Calculated properties

CF4 (carbon tetrafluoride) [No. 15]
functional: HSE06+D3
theoretical band gap: 11.8 eV

SnKCs2OF5 [No. 107]
functional: r2SCAN+rVV10
theoretical band gap: 3.6 eV